{"compound": "Pca21 ZrO2(100) on Fd-3m C(100)", "method": "r²SCAN+rVV10 with HSE06 band edges", "valence band offset of ZrO₂ with respect to C [eV]": -3.39, "conduction band offset of ZrO₂ with respect to C [eV]": -3.19}
{"compound": "cubic CdF₂ (111)/tetragonal SnO₂ (100) interface", "method": "r²SCAN+rVV10", "work of interfacial separation [J/m²]": 1.51, "d_min (film–substrate) [Å]": 2.05, "dipole potential step across the interface [eV]": -1.26}
{"compound": "GaHfN₃Zn", "space_group": "Cc", "method": "PBEsol", "magnetization M [μ_B/atom]": 0.00}
{"compound": "N₃NiTa₂", "space_group": "P6₃/mcm", "method": "r2SCAN", "formation energy [eV atom⁻¹]": -0.87}
{"compound": "Fddd TiGe2(111) on P63mc ZnS(10-10)", "method": "r²SCAN+rVV10", "d_min (film–substrate) [Å]": 2.31, "dipole potential step across the interface [eV]": -0.879}
{"compound": "cubic NaF (100)/cubic CsPbF₃ (100) interface", "method": "r²SCAN+rVV10", "work of interfacial separation [J/m²]": 0.303, "d_min (film–substrate) [Å]": 2.33, "dipole potential step across the interface [eV]": 0.480}
{"compound": "Si0.46875Ge0.53125/Si0.8125Ge0.1875 on Si0.75Ge0.25(001)", "method": "HSE06 with spin–orbit coupling", "conduction band offset of Si₀.₈₁₂₅Ge₀.₁₈₇₅ with respect to Si₀.₄₆₈₇₅Ge₀.₅₃₁₂₅ [eV]": -0.201, "valence band offset of Si₀.₄₆₈₇₅Ge₀.₅₃₁₂₅ with respect to Si₀.₈₁₂₅Ge₀.₁₈₇₅ [eV]": 0.329, "computed energy gap of Si₀.₄₆₈₇₅Ge₀.₅₃₁₂₅ [eV]": 0.879, "computed energy gap of Si₀.₈₁₂₅Ge₀.₁₈₇₅ [eV]": 1.01}
{"compound": "BeGeN₂", "space_group": "P3m1", "method": "r²SCAN+rVV10", "average volume per atom [Å³/atom]": 8.5}
{"compound": "Rh (001) on a MoN (10−11) substrate", "method": "r²SCAN+rVV10", "work of separation (WoS) [J/m²]": 4.37, "adhesion work (no more than twice the surface energy of the metal) [J/m²]": 4.37, "contact angle [°]": 65.0, "interfacial distance [Å]": 1.89}
{"compound": "In0.8125Ga0.1875As/AlAs0.5625Sb0.4375 on InAs(001)", "method": "HSE06 with spin–orbit coupling", "conduction band offset of AlAs₀.₅₆₂₅Sb₀.₄₃₇₅ with respect to In₀.₈₁₂₅Ga₀.₁₈₇₅As [eV]": 0.976, "valence band offset of In₀.₈₁₂₅Ga₀.₁₈₇₅As with respect to AlAs₀.₅₆₂₅Sb₀.₄₃₇₅ [eV]": 0.0529, "computed energy gap of In₀.₈₁₂₅Ga₀.₁₈₇₅As [eV]": 0.262, "computed energy gap of AlAs₀.₅₆₂₅Sb₀.₄₃₇₅ [eV]": 1.29}
{"compound": "cubic AcH₂ (111)/cubic LiCl (100) interface, lattice match 2", "method": "r²SCAN+rVV10", "remark": "this method failed a lab check: work of separation", "work of interfacial separation [J/m²]": 0.533}
{"compound": "cubic NaF (100)/tetragonal Ca₄P₂O (001) interface, lattice match 2", "method": "r²SCAN+rVV10", "work of interfacial separation [J/m²]": 0.503, "d_min (film–substrate) [Å]": 2.31, "dipole potential step across the interface [eV]": -1.33}
{"compound": "cubic AlAs (110)/tetragonal InGaP₂ (112) [zincblende (110)] interface", "method": "r²SCAN+rVV10", "work of interfacial separation [J/m²]": 1.94, "d_min (film–substrate) [Å]": 2.36, "dipole potential step across the interface [eV]": -0.0190}
{"compound": "rhombohedral NiBr₂ (0001)/rhombohedral SbI₃ (0001) interface", "method": "r²SCAN+rVV10", "work of interfacial separation [J/m²]": 0.191, "d_min (film–substrate) [Å]": 3.77, "dipole potential step across the interface [eV]": -0.0470}
{"compound": "δ-NW", "method": "r2SCAN", "formation energy [eV atom⁻¹]": -0.15, "measured": "formation enthalpy = -24.5 kJ/mol (δ, WC-type, 298 K)"}
{"compound": "cubic CaO (100)/cubic MgO (100) interface", "method": "r²SCAN+rVV10", "work of interfacial separation [J/m²]": 0.473, "d_min (film–substrate) [Å]": 2.21, "dipole potential step across the interface [eV]": -0.521}
{"compound": "P42/mnm IrO2(110) on Fm-3m ThP(100)", "method": "r²SCAN+rVV10", "work of interfacial separation [J/m²]": 3.52, "d_min (film–substrate) [Å]": 2.24, "contact potential difference [eV]": 3.30}
{"compound": "cubic TiRu (100)/tetragonal ZnSb₂O₆ (100) interface", "method": "r²SCAN+rVV10", "d_min (film–substrate) [Å]": 1.83, "dipole potential step across the interface [eV]": -1.88}
{"compound": "orthorhombic Mg₂SiO₄ (101)/orthorhombic Zn₂SnO₄ (101) [spinel (111)] interface", "method": "r²SCAN+rVV10", "work of interfacial separation [J/m²]": 2.16, "d_min (film–substrate) [Å]": 1.93, "dipole potential step across the interface [eV]": -0.0708}
{"compound": "Fm-3m TaN(100) on I4/mmm Sr3Ti2O7(001)", "method": "r²SCAN+rVV10", "d_min (film–substrate) [Å]": 2.09, "dipole potential step across the interface [eV]": 1.77}
{"compound": "Zr3P", "space_group": "Pnma", "system": "(011) surface", "method": "PBEsol", "WF [eV]": 3.36}
{"compound": "hexagonal InGaO₃ (0001)/orthorhombic LaYO₃ (110) interface", "method": "r²SCAN+rVV10", "work of interfacial separation [J/m²]": 2.71, "d_min (film–substrate) [Å]": 1.81, "dipole potential step across the interface [eV]": 1.24}
{"compound": "cubic AlAs (110)/cubic Rb₂Se (110) interface", "method": "r²SCAN+rVV10", "work of interfacial separation [J/m²]": 0.720, "d_min (film–substrate) [Å]": 2.41, "dipole potential step across the interface [eV]": 2.79}
{"compound": "cubic BaSe (100)/orthorhombic GeAsSe (001) interface", "method": "r²SCAN+rVV10", "work of interfacial separation [J/m²]": 0.341, "d_min (film–substrate) [Å]": 3.40, "dipole potential step across the interface [eV]": -0.387}